Calculated properties

With a calculation of effective masses (r2SCAN on HSE06's structure, without spin-orbit coupling), we obtain for K2NaAlH6 in Fm-3m, #225 an effective hole mass mh* along the direction of smallest mass of 1.08 m_e, a mh* along the heaviest direction of 1.08 m_e, an energy separation between the highest and second-highest valence bands at the VBM k-point of 1.71 eV, a minimum CB to CB+1 separation ΔE_min around the CBM of 3.01 eV, a smallest energy separation to the next band among states near the valence band maximum of 1.26 eV and an absolute CBM offset between spin channels of 0.00 eV.
With an independent-particle absorption spectrum (r2SCAN+rVV10, shifted to HSE06's gap), we obtain for K2SiAs2 in Ibam, #72 an ion-clamped dielectric constant within the independent-particle approximation (IPA) of 6.05, a polarization anisotropy of the absorption onset of 0.38 eV and a calculated absorption onset relative to the band gap of 0.44 eV.
With DFT-r2SCAN, we obtain for Rb2CaHfO4 in P2/c, #13 an optical permittivity ε_opt of 3.42, a lowest optical phonon frequency at Γ of 60 cm-1 and a maximum phonon frequency ω_max at Γ (with NAC) of 614 cm-1.
Calculations on BaThTe2 in P63/mmc, #194 with DFT-r2SCAN yield a flat-surface solar absorptance of 58 % and a visible light transmittance of a film 200 nm thick of 1 %.